Computed values

Within r2SCAN+rVV10, LaAsSe in Pnma, no. 62 is found to have a states at Fermi level of 0.007 per eV per atom.

Rb2SrZnBi2 in R-3m, no. 166 was studied in HSE06, where its calculated band gap equals 0.7 eV.

LiMg2TcN4 in Pmn21, no. 31 was studied in an independent-particle absorption spectrum (r2SCAN, shifted to HSE06's gap), where its birefringence at 589 nm equals 0.005, its refractive index at 589 nm equals 2.58 and its calculated height of the onset of absorption above the band gap equals 0.09 eV.

SiClF2 in P-1, no. 2 was studied in r2SCAN+rVV10 with independent particles and HSE06's gap, where its electronic permittivity by independent particles equals 2.70, its Abbe number equals 6.3, its limiting solar efficiency of a film 500 nm thick equals 5.4 % and its absorption coefficient at 589 nm equals 0.00 per μm.

Within rev-vdW-DF2, ZrPI in Pmmn, no. 59 is found to have a net moment of 0.0 μB per atom.

LiAuS2 in C2/m, no. 12 was studied in r2SCAN, where its net moment equals 0.0 μB per atom.

C15 TiCo2 in Fd-3m, no. 227 was studied in r2SCAN, where its root-mean-square Fermi velocity equals 2.75 10⁵ m/s and its excess of the majority spin's squared plasma frequency over the minority's equals 5.2 eV².

Within r2SCAN, pyrite-type AuSb2 is found to have a width of the hyperbolic range of photon energy of 0.00 eV, a chroma C* of 2, a lightness L* of 83, a redness a* of 1, a yellowness b* of -2 and a least plasma energy over polarisations of 4.87 eV.

Within r2SCAN, SrTiN2 in I-42d, no. 122 is found to have a net moment of 0.0 μB per atom.

Within r2SCAN, LiCdPS4 in I-4, no. 82 is found to have a volume of 24 Å³ per atom.

Within r2SCAN+rVV10, Cs2AuF in Cmcm, no. 63 is found to have a density of 5.86 g/cm³ and a cohesive energy of 3.14 eV/atom.

Within PBE, YAu2Si2 in I4/mmm is found to have a density of 9.58 g/cm³, an energy above competing phases of -15 meV/atom, a cohesive energy of 4.45 eV/atom and a states at Fermi level of 0.25 per eV per atom.

La2YGa in P4/mmm, no. 123 was studied in r2SCAN+rVV10, where its calculated band gap equals 0.0 eV.

Within r2SCAN+rVV10 with independent particles and HSE06's gap, AsSeI in P21/c is found to have an electronic permittivity by independent particles of 9.32, a spread of the onset of absorption between polarisations of 0.26 eV and an absorption coefficient at 589 nm of 0.00 per μm.

Within HSE06, Cu2Ga4Te7 in C2, no. 5 is found to have a calculated band gap of 1.4 eV. In the lab, Cu2Ga4Te7 (sphalerite, F-43m) shows an optical gap of 1.04 eV (300 K, absorption).

Within r2SCAN+rVV10, K2NaBP2 in P4/mbm, no. 127 is found to have a density of 1.77 g/cm³, an energy above competing phases of 61 meV/atom and a cohesive energy of 3.19 eV/atom.

Within HSE06, LuOI in P4/nmm, no. 129 is found to have a calculated least direct gap of 4.56 eV.

HfTiOs2 in Fm-3m, no. 225 was studied in r2SCAN, where its density equals 15.86 g/cm³, its energy above competing phases equals 47 meV/atom, its cohesive energy equals 7.56 eV/atom and its states at Fermi level equals 0.13 per eV per atom.

Within r2SCAN, ScAlCO in P-3m1, no. 164 is found to have a calculated least direct gap of 1.11 eV.

Within PBEsol, LaAl in Cmcm, no. 63 is found to have a resistivity at 300 K of 51 μΩ cm.

Within r2SCAN, from the Fermi surface, InHf4N3 in P63/mmc is found to have a mean plasma frequency of 2.87 eV.

Within r2SCAN+rVV10, RbAgAu2Te2 in C2/m, no. 12 is found to have a density of 7.07 g/cm³, an energy above competing phases of 68 meV/atom and a cohesive energy of 3.13 eV/atom.

Rb2LiCrF6 in Fm-3m, no. 225 was studied in r2SCAN+U, where its density equals 4.20 g/cm³.

NaGaOSe in P63/m was studied in G0W0 with the Wannier-Mott model (from r2SCAN), where its energy of the lowest direct exciton by G0W0 and the Bethe-Salpeter equation equals 4.38 eV.